{"compound": "AuBaO₂", "space_group": "C2/m", "method": "r2SCANh", "high-frequency dielectric constant ε_∞": 5.04, "wavenumber of the lowest optical phonon at the Γ point [cm-1]": 47, "highest Γ-point phonon frequency including LO–TO splitting [cm-1]": 654}
{"compound": "PaFe₃O₈", "space_group": "Cmmm", "method": "HSE06, on the structure from r2SCAN+U", "high-frequency dielectric constant ε_∞": 7.34}
{"compound": "triclinic CaGe₂O₅", "method": "r2SCAN meta-GGA", "high-frequency dielectric constant ε_∞": 3.54, "wavenumber of the lowest optical phonon at the Γ point [cm-1]": 102, "highest Γ-point phonon frequency including LO–TO splitting [cm-1]": 875, "mean polar phonon frequency [cm-1]": 252}
{"compound": "TaLi₇O₆", "space_group": "R3", "method": "r2SCANh", "high-frequency dielectric constant ε_∞": 3.14, "wavenumber of the lowest optical phonon at the Γ point [cm-1]": 190, "highest Γ-point phonon frequency including LO–TO splitting [cm-1]": 809}
{"compound": "CdSrB₂O₅", "space_group": "C2/c", "method": "r2SCANh", "high-frequency dielectric constant ε_∞": 3.00, "wavenumber of the lowest optical phonon at the Γ point [cm-1]": 68, "highest Γ-point phonon frequency including LO–TO splitting [cm-1]": 1462}
{"compound": "manganese orthotellurate", "space_group": "R3̄", "method": "HSE06, on the structure from r2SCAN+U", "high-frequency dielectric constant ε_∞": 3.76}
{"compound": "ordered ZnSe₀.₂S₀.₈", "space_group": "I4̄", "method": "r2SCANh", "high-frequency dielectric constant ε_∞": 5.35, "wavenumber of the lowest optical phonon at the Γ point [cm-1]": 92, "highest Γ-point phonon frequency including LO–TO splitting [cm-1]": 343}
{"compound": "VNbO₄", "space_group": "C2/m", "method": "HSE06, on the structure from r2SCAN+U", "high-frequency dielectric constant ε_∞": 4.60}
{"compound": "chalcopyrite zinc tin phosphide", "method": "HSEsol", "high-frequency dielectric constant ε_∞": 9.73, "wavenumber of the lowest optical phonon at the Γ point [cm-1]": 86, "highest Γ-point phonon frequency including LO–TO splitting [cm-1]": 374, "experiment": "electronic permittivity 8.08 (chalcopyrite, 300 K)"}
{"compound": "Zn₂SrO₃", "space_group": "Immm", "method": "HSE06 hybrid DFT", "high-frequency dielectric constant ε_∞": 3.87, "wavenumber of the lowest optical phonon at the Γ point [cm-1]": 94, "highest Γ-point phonon frequency including LO–TO splitting [cm-1]": 655}
{"compound": "V₂Bi₂₄O₄₁", "space_group": "P222", "method": "r2SCAN meta-GGA", "high-frequency dielectric constant ε_∞": 5.60, "lowest optical phonon frequency [cm-1]": 21, "highest Γ-point phonon frequency including LO–TO splitting [cm-1]": 819}
{"compound": "BiYBa₂O₆", "space_group": "R3̄", "method": "r2SCAN meta-GGA", "high-frequency dielectric constant ε_∞": 4.36, "wavenumber of the lowest optical phonon at the Γ point [cm-1]": 19, "highest Γ-point phonon frequency including LO–TO splitting [cm-1]": 691, "lowest polar phonon frequency [cm-1]": 89, "static birefringence": 0.739}
{"compound": "NaGdTi2O6", "space_group": "Pmc21", "method": "HSE06, on the structure from r2SCAN+U", "high-frequency dielectric constant ε_∞": 4.93}
{"compound": "HgLi₂GeO₄", "space_group": "I4̄2m", "method": "r2SCAN meta-GGA", "high-frequency dielectric constant ε_∞": 4.00, "wavenumber of the lowest optical phonon at the Γ point [cm-1]": 52, "highest Γ-point phonon frequency including LO–TO splitting [cm-1]": 776, "mean polar phonon frequency [cm-1]": 84}
{"compound": "MoLaO₄", "space_group": "P2₁/c", "method": "r2SCANh", "high-frequency dielectric constant ε_∞": 5.49, "wavenumber of the lowest optical phonon at the Γ point [cm-1]": 67, "highest Γ-point phonon frequency including LO–TO splitting [cm-1]": 869}
{"compound": "iron orthogermanate", "space_group": "Fd3̄m", "method": "PBEsol+U, on the structure from r2SCAN+U", "high-frequency dielectric constant ε_∞": 4.85}